DFT results

Q: What does DFT (r2SCAN) give for the Mo2N (fcc metal with ordered N in half of its octahedral holes)(001) / fcc Cu(111) junction (layers listed bottom to top, 3:10 commensurate supercell, up to 1.5% strain, close-packed directions misaligned by 14° between successive crystals) (remark: an idealized interface)?
A: The areal net Bader charge density of the lower Mo2N slab is 1.0 e/nm² and the net Bader charge per unit area of the upper Cu is -1.0 e/nm².